r2SCAN on r2SCAN+rVV10 geometries predicts that a surface O atom (bonded to H and Hf, and to B of the adsorbate; 0.1 Å above the adsorbate-free surface's top heavy atom) beside intact adsorbed BMe3 on HfO2(-111) (monoclinic, hydroxylated, 2.3 terminal OH nm⁻² + 2.3 bridging OH nm⁻²) (θ = 0.76 nm⁻²) has a ground-state partial charge on O from Bader analysis of -1.37 e and a QTAIM charge of O in the presence of the core hole, including the hole's charge of -1.03 e.

PBEsol ΔSCF on r2SCAN geometries predicts that F on O's site next to a vacancy of Ti in rutile TiO2 in P42/mnm (charge -3, atom: Ti with 5 O at 1.78 to 2.10 Å and 1 F at 1.95 Å, 1.9 Å from the defect) (remark: such values missed their lab check, which had only other elements) has a Ti 2p BE shift vs. pristine crystal of -0.09 eV.

HISS predicts that the complex formed by a boron dopant on a silicon site and a missing nitrogen atom (BSi–VN) in beta-trisilicon tetranitride in #176 (N site, CN = 3 (Si), d_avg = 1.73 Å, M = 0 μB (q = +2), 1 μB (q = +1)) (remark: one charge is never the lowest (negative U); this method missed its lab check) has a transition level ε(1+/2+) measured from the VBM of 2.16 eV and a transition level ε(1+/2+) measured down from the CBM of 4.47 eV.

r²SCAN predicts that an unsupported nanowire of diameter 1.15 nm with its axis along [100], made of Al3Hf in #139 (D0₂₂ structure, 24 atoms per repeat, Al18Hf6, 300 K, current along the wire axis) (remark: not checked against measurements; partly reconstructed from the ideal cut) has a ballistic conductance Gb of 5.22 G₀, an area-specific ballistic conductance G_bal/A of 0.389 ×10¹⁵ S/m², a (G_bal/A)/(G_bal/A)_bulk of 0.746 and a fraction of bulk conductivity at the same constant scattering time of 0.280.

DD-PBE0 on HSE06 geometries predicts that the complex formed by a phosphorus dopant on a silicon site and a missing oxygen atom (PSi–VO) in zircon-type hafnium(IV) silicate (charge 0, spin 1/2, about Cs symmetry, nucleus: Si with 4 O at 1.63 Å, 7.21 Å from the atom with the most spin) (remark: this charge is never the stable one; the isotropic part lacks core polarization) has a ²⁹Si a_iso of -10.3 MHz and a ²⁹Si dipolar hyperfine coupling T (A∥ = a_iso + 2T) of -0.60 MHz.

r2SCAN on r2SCAN+rVV10 geometries gives a Cl atom (in Cl2H2O2W; bonded to W) of the adsorbed product of the step O-WCl3(OH)* + H2O → O-WCl2(OH)2* + HCl (earlier: WCl5 binds at O-H and loses Cl as HCl, then H2O replaces the grafted group's Cl with OH, releasing HCl) on α-cristobalite SiO2(101) with 4.9 single silanols per nm² (coverage 0.61 per nm²) (remark: the product may have lower forms) a ground-state partial charge on Cl from Bader analysis of -0.47 e, a QTAIM charge of Cl in the presence of the core hole, including the hole's charge of 0.13 e and a number of electrons gained by the adsorbate on core-hole formation from Bader analysis, which overestimates the charge transfer of 0.20.

transition-state theory on r2SCAN+rVV10 gives a single Hf adatom at a close-packed step of Pt(100) (remark: this method missed its lab check on barriers; the adatom is metastable, as it's lower once it enters or rearranges the surface; the program warned about an electronic state) an interlayer mass-transport rate per path, hopping mechanism, downward, at 25 °C of 5e-22 s⁻¹, an interlayer mass-transport rate per path, hopping mechanism, downward, at 100 °C of 2.9e-15 s⁻¹, an interlayer mass-transport rate per path, hopping mechanism, downward, at 250 °C of 1.5e-07 s⁻¹ and an interlayer mass-transport rate per path, hopping mechanism, downward, at 400 °C of 0.0028 s⁻¹.

LAK on r2SCAN geometries predicts that MgZnO2 (Pmc21) with Cl on 3.12% of the O sites (1.3×10²¹ cm⁻³) (ordered alloy, periodic array of neutral dopants, site beside 2 Mg and 2 Zn, at the undoped r2SCAN lattice, site symmetry m, no spin-orbit coupling) (remark: not checked against measurements; another form is close in energy, and other methods may prefer it) has a no. of mobile electrons per dopant atom of 1.